Calculated properties

| Formula | Case | Theory | Remark | C_Q (e²qQ/h) of ⁷¹Ga [MHz] | EFG asymmetry parameter η |
|---|---|---|---|---|---|
| InGaZnO$_4$ in the amorphous state | Ga atom (bonded to 4 O; 3.55 Å from the defect) at an O vacancy holding two H (charge +2; as one H on metal and a hydroxyl; the missing O was bonded to 2 Ga and 1 Zn; nearest metals Ga at 2.0 Å, Zn at 2.1 Å, Ga at 2.5 Å, Ga at 3.1 Å and In at 3.4 Å) | r2SCAN meta-GGA | such values missed their lab check; a learned potential made the glass | 19.6 | 0.21 |
| non-crystalline In–Ga–Zn oxide with [In]:[Ga]:[Zn] = 1:3:6 | Ga atom (neighbours O at 1.84, 1.88 and 1.93 Å; H at 1.56 Å; nearest metal Zn at 3.02 Å; 1.56 Å from the defect) at an O vacancy holding one H (charge -1; as H on metal; the missing O was bonded to 2 Ga and 2 Zn; nearest metals Ga at 1.8 Å, Ga at 2.2 Å, Zn at 2.4 Å, Zn at 2.6 Å and Zn at 2.9 Å) | HSE06 on r2SCAN geometries | such values missed their lab check; a learned potential made the glass; metals trap two of the electrons, and in HSE06 such forms are almost never as stable as charge +1; the sign means little, as η is near 1 | -18.3 | 0.97 |